DFT results

[r2SCAN] YLuTaNbO₈ [P2, No. 3]: mean Lu–neighbor distance (8 nearest neighbors) = 2.339 Å, mean Y–neighbor distance (8 nearest neighbors) = 2.359 Å